Calculated properties

Within r2SCAN+D4, CdTiI6 (space group R3) is found to have a calculated VBM–CBM gap of 1.05 eV.
LiAuF4 (space group C2/m) was studied in G0W0 with spin-orbit coupling, where its calculated VBM–CBM gap equals 6.16 eV.
La4OsBrCl3 (space group P-1) was studied in HSEsol, where its calculated VBM–CBM gap equals 0.86 eV.
Within DD-r2SCANH with spin-orbit coupling, Pb2SnF6 (space group Imm2) is found to have a calculated VBM–CBM gap of 5.68 eV.
Mn5Fe2S8 (space group I-4m2) was studied in r2SCAN, where its calculated VBM–CBM gap equals 0.76 eV.
RaBaPo2 (space group Amm2) was studied in HSE06, where its calculated VBM–CBM gap equals 1.92 eV.
Within PBE0, cubic perovskite sodium trifluoroberyllate is found to have a calculated VBM–CBM gap of 10.90 eV.
Ni5CuB4 (space group C2/m) was studied in PBE, where its calculated VBM–CBM gap equals 0.00 eV.
Within r2SCAN, Bi2WO6 (space group Aea2) (no spin) is found to have a calculated VBM–CBM gap of 2.52 eV.
Within r2SCAN, Ca2BeSi3 (space group P6/mmm) is found to have a calculated VBM–CBM gap of 0.00 eV.
NaBeN (space group Pnma) was studied in r2SCAN, where its calculated VBM–CBM gap equals 2.15 eV.
CaAlO(BO3) (space group P-6) was studied in r2SCAN, where its calculated VBM–CBM gap equals 4.96 eV.
Within HSE06, Ruddlesden-Popper Sr2ZrO4 (space group I4/mmm) is found to have a calculated VBM–CBM gap of 4.74 eV.
Be2H2(NH2)Br (space group C2) was studied in HSE06, where its calculated VBM–CBM gap equals 6.07 eV.
Within r2SCAN+rVV10, LuSb3O8 (space group C2) is found to have a calculated VBM–CBM gap of 3.17 eV.
Within HSE06, SrCaP2Se6 (space group R3) is found to have a calculated VBM–CBM gap of 3.37 eV.